CsCl-type PdCu
functional: N12
remark: doubtful: the average over energy may be far from the value at the Fermi level itself, and can even change the other way
density of states within about 0.4 eV of the Fermi level: 1.063 states/eV per atom

Hf3Ti2Se9Te (space group P3m1), H_i (q = 0) center, relative to the pure elements, supercell of 45 atoms
functional: PET-OMat-S (machine-learned potential)
remark: doubtful: it includes the strain energy of another functional's geometry
formation energy: 0.68 eV

Zn2GeSi2O8 (space group C2/m), Sb_Si center, Sb doping level: 25%
functional: DFT (r2SCAN)
lattice constant a: 12.33 Å
lattice constant b: 2.889 Å
lattice constant c: 9.518 Å
mean distance from the doped site to its 6 nearest neighbours: 2.111 Å
change in volume per atom: 5.394 %

Al6AsSb5 (space group C2)
functional: DFT-PBEsol
volume: 28.0 Å³ per atom

FeCo4Ni7 (space group P-1)
functional: DFT-PBEsol
remark: without LO-TO splitting
highest zone-center phonon frequency: 302 cm⁻¹

Pd2CuAl4 (space group P4/mmm), Ge_Al center, 1/16 substitution
functional: DFT-PBEsol
density of states within about 0.4 eV of the Fermi level: 0.290 states/eV per atom

Ga4SnSb2S (space group Fmm2)
functional: DFT-PBEsol
bulk modulus: 48 GPa

(100)-oriented V3Ru5 surface (space group Pbam), d_slab = 7.8 Å
functional: vdW-DF-C09
density of states within about 0.2 eV of the Fermi level: 0.911 states/eV per atom